Calculated properties

Within HSE06, Sn on In's site with added F near the interface of amorphous HfO2 on amorphous In2O3 (0.3 Å into the amorphous In2O3 from interface 1) (remark: one site in one model; includes a wider rearrangement of the stack; not checked against measurements) is found to have a binding energy (positive if bound) relative to interstitial F 5.8 Å into the amorphous In2O3 (Fermi level at the VBM of amorphous In2O3) of 2.36 eV and a binding energy (positive if bound) relative to interstitial F 5.8 Å into the amorphous In2O3 (Fermi level at mid-gap of amorphous In2O3) of 0.32 eV.